When the reaction O-H* + SnCl4 → O-SnCl3* + HCl on methylated amorphous SiO₂ with 2.8 Si-CH₃/nm² and 1.4 OH/nm² (model of SiOCH) (1.45 nm² periodic slab, gas held at 10 Pa) is calculated with transition-state theory on r2SCAN+rVV10 (remark: this method missed its lab check on sticking probabilities; one patch of a glass that a learned potential made; the slab may have a lower form), the log10 of the net rate per site in s⁻¹, ignoring competing reactions (150 °C) is -2.3, the log10 of the net rate per site in s⁻¹, ignoring competing reactions (250 °C) is -1.9, the log10 of the net rate per site in s⁻¹, ignoring competing reactions (350 °C) is -1.7 and the log10 of the net rate per site in s⁻¹, ignoring competing reactions (450 °C) is -1.5.